{"formula": "Ni₃PtFe₄", "sg": "C2/m", "xc": "DFT-PBEsol", "total magnetic moment per atom [μB/atom]": 1.59}
{"formula": "Co₁₃Rh₃", "sg": "Cmm2", "xc": "DFT-PBEsol", "total magnetic moment per atom [μB/atom]": 1.39}
{"formula": "Co₂TaMg", "sg": "Fm-3m", "xc": "DFT (LDA)", "total magnetic moment per atom [μB/atom]": 0.00}
{"formula": "GaCo₃Fe₂", "sg": "P-3m1", "xc": "DFT (r2SCAN)", "total magnetic moment per atom [μB/atom]": 1.67}